Simulation summary

Within SCAN+rVV10, cubic perovskite FeSrO3 (Pm-3m, cubic) is found to have an atomic volume of 11.1 Å^3/atom.
Ag2InBS4 (I-4) (+3% biaxial strain in the (001) plane) was studied in WC, where its atomic volume equals 19.9 Å^3/atom.
Within HISS+SOC, ThCu2Sb2 (P-3m1, trigonal) is found to have a theoretical electronic band gap of 0.00 eV.
Within r2SCAN+rVV10+SOC, Ir5Ta (Cmmm, orthorhombic) ((001) plane strained biaxially by +0.75%) is found to have an atomic volume of 14.7 Å^3/atom.
Within GGA-PBEsol, HfSrSe3 (P-1, triclinic) is found to have an atomic volume of 26.8 Å^3/atom.
Within GGA-PBEsol, InAlN2 (P3m1) (+1.5% uniaxial strain along [0001]) is found to have an effective mass of electrons of 0.13 m₀.
Within HSE, Ta7Al (Cmmm) is found to have a formation enthalpy of -0.06 eV per atom.
ZnGa2S4 (C2/m) was studied in rVV10, where its frequency of the highest optical mode at Γ in the computed cell equals 433.5 cm^-1.
Within LDA+SOC, Fe2As2O7 (C2/m, monoclinic) (lattice fixed to that of Fe2P2O7) is found to have a magnetization M of 0.73 μ_B/atom.
MgSiO3 post-perovskite (Cmcm, orthorhombic) (under uniaxial strain of -1% in the [010] direction) was studied in PET-OMat-S+D3(BJ) (machine-learned potential), where its strain energy Es equals 0.967 meV atom⁻¹ and its applied uniaxial stress (σ > 0 for tension) equals -3.814 GPa.
Within GGA-PBEsol, Sn3Ge2Si3 (Cm) is found to have an atomic volume of 25.8 Å^3/atom.
Within mBEEF, PbSiO4 (I-4) is found to have a formation enthalpy of -1.87 eV per atom.